Computed values

DFT-PBEsol gives NiVO4 [P2/c, no. 13] (on the lattice of FeVO4) a magnetic moment per atom of 0.17 μ_B/atom. DFT-PBEsol gives Gd2MoO2 [I4/mmm] (+2% uniaxial strain along [001]) a magnetic moment per atom of 3.56 μ_B/atom. DFT-PBEsol predicts that VPd7 [Fm-3m, no. 225] has a magnetic moment per atom of 0.15 μ_B/atom. DFT-PBEsol predicts that TiNiCo2 [P4/mmm, no. 123] (at 2.5 GPa) has a magnetic moment per atom of 0.40 μ_B/atom. DFT (LDA) gives VMn2Sn [P4/mmm] (remark: doubtful) a magnetic moment per atom of 0.57 μ_B/atom. LC-ωPBE predicts that Ba2GdSbO6 double perovskite has a magnetic moment per atom of 0.70 μ_B/atom. DFT (LDA) predicts that NpAsTe [P4/nmm, no. 129] (+3% uniaxial strain along [001], other dimensions held) has a magnetic moment per atom of 1.19 μ_B/atom. DFT-PBEsol gives Co2PtSiGe [Amm2] (at 4 GPa) a magnetic moment per atom of 0.00 μ_B/atom. DFT (LDA) gives Co3GeTe4 [I-42m, no. 121] (spins ferromagnetic) a magnetic moment per atom of 0.71 μ_B/atom. DFT-PBEsol gives Mn2Fe3Pt2Ni3 [P4/mmm] (remark: not the ground state) a magnetic moment per atom of 1.77 μ_B/atom. DFT-PBEsol gives KCrOsO6 [P312, no. 149] (remark: doubtful: two programs disagree under PBEsol) a magnetic moment per atom of 0.15 μ_B/atom. DFT-HSE06 predicts that Ti2V3N5 [P-6m2, no. 187] has a magnetic moment per atom of 0.20 μ_B/atom. TASK predicts that ZrRe2Pd9 [P4/mmm, no. 123] has a magnetic moment per atom of 0.53 μ_B/atom. TASK predicts that CrMo2O8 [P-3m1, no. 164] has a magnetic moment per atom of 0.18 μ_B/atom. BEEF-vdW predicts that MnPt4Cd3 [Pmmm, no. 47] has a magnetic moment per atom of 0.58 μ_B/atom. rVV10 gives CoFe7 [Fm-3m, no. 225] a magnetic moment per atom of 1.06 μ_B/atom.